Simulation summary

| compound | symmetry | method | remark | result |
|---|---|---|---|---|
| PtHf2S5 | Cmcm | r2SCAN+rVV10 | - | E_f -1.25 eV per atom |
| Co2 Cu1 O4 | I4₁/amd | HSE06 | - | E_f -1.15 eV per atom |
| As2 Cd1 Sn1 | R3̄m | G₀W₀@HSE06 with spin-orbit coupling | - | E_inv (G0W0, negative for inverted bands) -0.30 eV; classification margin from one-shot GW 0.30 eV |
| Co1 Te1 | P6₃/mmc | HSE06 | - | computed electronic band gap 0.00 eV |
| O4 Re1 Ti1 | I4₁md | r2SCAN | - | atomic volume 10.7 Å3/atom |
| Cs1 K4 P2 Rb1(011̄2) surface | R3̄m | r2SCAN | - | E_surf 0.20 J m-2 |
| Li1 Sc1 Si1 | F4̄3m | r2SCAN | - | E_f -0.44 eV per atom |
| Co4 In2 Pd2 Sc3 Sn1 | Immm | BEEF-vdW | - | atomic volume 16.4 Å3/atom |
| Se2 V1 | P3̄m1 | LDA | - | magnetic moment 0.00 μ_B/atom |
| Ba1 La1 Nb1 O6 V1(0001) surface | R3̄ | r2SCAN | may be polar | E_surf 1.35 J m-2 |
| C2 Ge3 Ni2 O12 | C2/m | HSE06 | - | computed electronic band gap 4.33 eV |
| Cu1 Li1 Mn2 O4 | C2/m | r2SCAN+U | - | density 4.89 g/cm³; decomposition energy ΔE_d (compound minus competing phases) 10 meV/atom |
| Mo1 Se3 Y1 | R32 | r2SCAN+rVV10 | - | maximum atomic magnetic moment μ_max 1.98 μB; J_s 0.00 T; energy gain of the FM state over the most stable alternative spin configuration -39 meV per magnetic atom |
| S12 Tl5 Y3 | C2 | r2SCAN | - | atomic volume 26.7 Å3/atom |
| Al8 Co2 Fe3 | I4̄3m | r2SCAN | - | K_0 140 GPa |
| C2 Ti1 W1 | P6₃/mmc | r2SCAN | - | density 10.39 g/cm³; decomposition energy ΔE_d (compound minus competing phases) 38 meV/atom; cohesive energy 7.54 eV per atom; total DOS at the Fermi energy 0.12 per eV per atom |